Computed values

harmonic transition-state theory on optB88-vdW//rev-vdW-DF2 gives the elementary step CH3CH(CH3)OH(ad) → CH3CH(CH2)OH(ad) + H(ad) on acac-modified Mo(110) (ligand density 2.3 nm⁻²) (1.75 nm² cell, acac: acetylacetonate) (remark: the same calculation in rev-vdW-DF2 missed its lab check on clean surfaces' barriers; the layer has a lower arrangement that the search missed; any barrier to entering the layer is left out; may be too fast, as any rise to the separated fragments isn't counted) a common logarithm of the reaction probability per surface collision from the gas phase at 300 °C, layer blocking not included of -7.1.
harmonic transition-state theory on r2SCAN+rVV10//rev-vdW-DF2 predicts that the elementary step HCOOH* → HCOO* + H* on CH2CHCH2-covered Ru(0001) with 2.9 preadsorbed CH2CHCH2 per nm² (slab area 1.02 × 10⁻¹⁴ cm² per cell) (remark: the same calculation in rev-vdW-DF2 missed its lab check on clean surfaces' barriers; any barrier to entering the layer is left out) has a common logarithm of the reaction probability per surface collision from the gas phase at 300 °C, layer blocking not included of 0.0.